Computed values

vanadium nickel germanide (VNiGe) in Pnma, no. 62, (010)-oriented surface, d_slab = 3.6 Å by PET-OMat-S (machine-learned potential) → surface energy 1.9 J/m²
Ti2NbSb in P4/mmm, (110) surface, 7.3 Å film by r2SCAN → mean distance to the nearest neighbour 2.781 Å, distance between the film's outermost nuclei 5.639 Å, shortest distance between two atoms 2.718 Å